DFT results

## Rb$_{3}$Y(BO$_{3}$)$_{2}$ (space group Pnnm)
r2SCAN results
theoretical density: 4.10 g cm⁻³
E$_{hull}$ (compound itself excluded from the hull): -12 meV/atom
E$_{coh}$ per atom: 5.63 eV per atom

## sodalite-type tetracalcium trialuminate
r2SCAN results
theoretical density: 2.59 g cm⁻³
E$_{hull}$ (compound itself excluded from the hull): 38 meV/atom
E$_{coh}$ per atom: 6.19 eV per atom
experimental value: density = 2.5 g/cm³ (sodalite type, single crystal, directly measured density)

## LaGdC$_{4}$ (space group Cmmm)
r2SCAN results
theoretical density: 6.00 g cm⁻³
E$_{hull}$ (compound itself excluded from the hull): 51 meV/atom
E$_{coh}$ per atom: 6.68 eV per atom
D(E$_{F}$): 0.32 per eV per atom

## Hf$_{24}$AlGe$_{15}$ (space group Imm2)
r2SCAN results
theoretical density: 11.93 g cm⁻³
E$_{hull}$ (compound itself excluded from the hull): 9 meV/atom
E$_{coh}$ per atom: 6.10 eV per atom
D(E$_{F}$): 0.64 per eV per atom

## WNi3 (space group Pmmn)
r2SCAN+rVV10 results
theoretical density: 13.03 g cm⁻³
E$_{hull}$ (compound itself excluded from the hull): -12 meV/atom
E$_{coh}$ per atom: 5.85 eV per atom
D(E$_{F}$): 0.63 per eV per atom

## Ti$_{3}$Ru$_{4}$Si (space group P4/mmm)
r2SCAN results
theoretical density: 8.63 g cm⁻³
E$_{hull}$ (compound itself excluded from the hull): 23 meV/atom
E$_{coh}$ per atom: 6.37 eV per atom
D(E$_{F}$): 0.10 per eV per atom

## PdAl$_{4}$Si (space group R$\bar{3}$m)
r2SCAN results
theoretical density: 3.84 g cm⁻³
E$_{hull}$ (compound itself excluded from the hull): 28 meV/atom
E$_{coh}$ per atom: 4.16 eV per atom
D(E$_{F}$): 0.30 per eV per atom

## Al35MoN36 (space group P3m1)
HSEsol results
theoretical density: 3.45 g cm⁻³
E$_{hull}$ (compound itself excluded from the hull): 50 meV/atom

## YZr$_{2}$N$_{2}$ (space group Immm)
r2SCAN results
theoretical density: 6.23 g cm⁻³
E$_{hull}$ (compound itself excluded from the hull): 47 meV/atom
E$_{coh}$ per atom: 6.58 eV per atom
D(E$_{F}$): 0.47 per eV per atom

## KInTe$_{2}$ (space group I4/mcm)
r2SCAN+rVV10 results
theoretical density: 5.01 g cm⁻³
E$_{hull}$ (compound itself excluded from the hull): -93 meV/atom
E$_{coh}$ per atom: 3.03 eV per atom

## Gd$_{3}$InN (space group Pm$\bar{3}$m)
r2SCAN+rVV10 results
theoretical density: 8.71 g cm⁻³
E$_{hull}$ (compound itself excluded from the hull): -76 meV/atom
E$_{coh}$ per atom: 5.18 eV per atom
D(E$_{F}$): 0.31 per eV per atom

## AgInTe$_{2}$ (silver indium telluride) (space group I$\bar{4}$2d)
r2SCAN results
theoretical density: 5.82 g cm⁻³
E$_{hull}$ (compound itself excluded from the hull): -43 meV/atom
E$_{coh}$ per atom: 2.83 eV per atom
experimental value: density = 6.12 g/cm³ (chalcopyrite, X-ray), cohesive energy = 2.68 eV per atom (mass spectrometry)

## K$_{2}$PdTe$_{2}$ (space group Immm)
r2SCAN+rVV10 results
theoretical density: 4.58 g cm⁻³
E$_{hull}$ (compound itself excluded from the hull): -32 meV/atom
E$_{coh}$ per atom: 3.19 eV per atom

## SrPd$_{3}$In$_{2}$ (space group P6/mmm)
r2SCAN+rVV10 results
theoretical density: 8.47 g cm⁻³
E$_{hull}$ (compound itself excluded from the hull): 19 meV/atom
E$_{coh}$ per atom: 4.12 eV per atom
D(E$_{F}$): 0.22 per eV per atom

## Ag$_{4}$Hg$_{3}$Sn$_{2}$Se$_{9}$ (space group P1)
r2SCAN+rVV10 results
theoretical density: 6.79 g cm⁻³
E$_{hull}$ (compound itself excluded from the hull): 28 meV/atom
E$_{coh}$ per atom: 2.81 eV per atom

## Ba$_{2}$Y$_{2}$O$_{5}$ (space group C2/m)
r2SCAN results
theoretical density: 5.66 g cm⁻³
E$_{hull}$ (compound itself excluded from the hull): 56 meV/atom
E$_{coh}$ per atom: 6.29 eV per atom

## TlIn$_{11}$(PF$_{6}$)$_{12}$ (space group P$\bar{3}$m1)
r2SCAN results
theoretical density: 3.70 g cm⁻³
E$_{hull}$ (compound itself excluded from the hull): 31 meV/atom
E$_{coh}$ per atom: 4.01 eV per atom

## Gd$_{2}$W$_{4}$O$_{15}$ (space group P2$_{1}$/c)
BEEF-vdW results
theoretical density: 5.87 g cm⁻³
E$_{hull}$ (compound itself excluded from the hull): -19 meV/atom

## LaCu$_{3}$ (space group Pnma)
r2SCAN results
theoretical density: 7.80 g cm⁻³
E$_{hull}$ (compound itself excluded from the hull): 23 meV/atom
E$_{coh}$ per atom: 4.05 eV per atom
D(E$_{F}$): 0.45 per eV per atom

## Zn$_{2}$SiSe$_{4}$ (space group I$\bar{4}$2m)
r2SCAN+rVV10 results
theoretical density: 4.79 g cm⁻³
E$_{hull}$ (compound itself excluded from the hull): 5 meV/atom
E$_{coh}$ per atom: 3.39 eV per atom

## Ti$_{3}$CuO (space group Cmcm)
r2SCAN results
theoretical density: 5.71 g cm⁻³
E$_{hull}$ (compound itself excluded from the hull): 27 meV/atom
E$_{coh}$ per atom: 5.41 eV per atom
D(E$_{F}$): 0.74 per eV per atom

## NdCoSi$_{2}$ (space group Cmcm)
r2SCAN results
theoretical density: 6.29 g cm⁻³
E$_{hull}$ (compound itself excluded from the hull): -19 meV/atom
D(E$_{F}$): 0.47 per eV per atom

## LaGd$_{7}$Ga$_{8}$O$_{24}$ (space group Cm)
r2SCAN results
theoretical density: 8.01 g cm⁻³
E$_{hull}$ (compound itself excluded from the hull): 26 meV/atom
E$_{coh}$ per atom: 6.01 eV per atom

## Na3Sr2TaO6 (space group Fddd)
r2SCAN results
theoretical density: 5.08 g cm⁻³
E$_{hull}$ (compound itself excluded from the hull): 18 meV/atom
E$_{coh}$ per atom: 5.31 eV per atom

## La$_{2}$ZrO$_{5}$ (space group Pnma)
r2SCAN results
theoretical density: 5.65 g cm⁻³
E$_{hull}$ (compound itself excluded from the hull): 23 meV/atom
E$_{coh}$ per atom: 7.21 eV per atom

## PbHf(BO$_{3}$)$_{2}$ (space group R$\bar{3}$)
r2SCAN results
theoretical density: 6.80 g cm⁻³
E$_{hull}$ (compound itself excluded from the hull): -4 meV/atom
E$_{coh}$ per atom: 6.59 eV per atom

## LiVO$_{3}$ (lithium metavanadate) (space group P$\bar{1}$)
r2SCAN results
theoretical density: 2.89 g cm⁻³
E$_{hull}$ (compound itself excluded from the hull): -8 meV/atom
E$_{coh}$ per atom: 5.49 eV per atom
experimental value: LiVO3 (monoclinic, C2/c): density = 3.0005 g/cm³

## δ′-niobium nitride
PBEsol results
theoretical density: 8.51 g cm⁻³
E$_{hull}$ (compound itself excluded from the hull): 12 meV/atom
D(E$_{F}$): 0.20 per eV per atom
experimental value: NbN (phase not stated): density = 8470 kg/m³

## Li2CoSi4O10 (space group P212121)
r2SCAN+U results
theoretical density: 2.49 g cm⁻³
E$_{hull}$ (compound itself excluded from the hull): 61 meV/atom

## CaFeP$_{2}$O$_{7}$ (space group P$\bar{1}$)
r2SCAN+U results
theoretical density: 3.53 g cm⁻³
E$_{hull}$ (compound itself excluded from the hull): -2 meV/atom

## FeCo$_{5}$ (space group P$\bar{3}$m1)
r2SCAN results
theoretical density: 8.73 g cm⁻³
E$_{hull}$ (compound itself excluded from the hull): 9 meV/atom
E$_{coh}$ per atom: 4.78 eV per atom
D(E$_{F}$): 0.76 per eV per atom

## BaLa$_{2}$MnO$_{5}$ (space group P4/mbm)
r2SCAN results
theoretical density: 6.39 g cm⁻³
E$_{coh}$ per atom: 6.06 eV per atom